rhombohedral lanthanum aluminate (R-3c), aluminum vacancy defect (v_Al), net spin 1 μB at charge -2 and 0 μB at charge -3 by HISS (remark: one charge is never the lowest (negative U); such values missed their lab check) → effective phonon energy at charge -2, -2/-3 configuration coordinate 26 meV, Franck–Condon shift dFC in charge state -3, from the geometry of charge state -2 1.62 eV, S (q = -3, from the q = -2 geometry) 49, effective phonon energy at charge -3, -2/-3 configuration coordinate 29 meV, 0 K emission peak width (FWHM) for capture of a CBM electron by the -2 charge state 0.60 eV
zinc-blende GaAs (F-43m), O on As's site, net spin 1 μB at charge 0 and 0 μB at charge -1 by DD-r2SCAN (remark: one charge is never the lowest (negative U); one vibration describes it poorly; such values missed their lab check) → effective phonon energy at charge 0, 0/-1 configuration coordinate 14 meV, S (q = -1, from the q = 0 geometry) 28, effective phonon energy at charge -1, 0/-1 configuration coordinate 18 meV